| compound | symmetry | system | theory | work function [eV] |
|---|---|---|---|---|
| monoclinic Ta$_3$Zr$_6$Na$_2$C$_6$O$_6$(001) slab | C2/m | - | r2SCAN | 1.52 |
| Ca4AlSi3 | P-1 | (001) surface | r2SCAN | 2.39 |